Task: estimate the r²SCAN result for Pt5PdZn4 (P4/mmm, #123).
Answer: lattice parameter a 2.827 Å, lattice parameter c 17.96 Å, D_calc 15.54 g cm⁻³, mean nearest-neighbour distance 2.662 Å and shortest interatomic distance 2.627 Å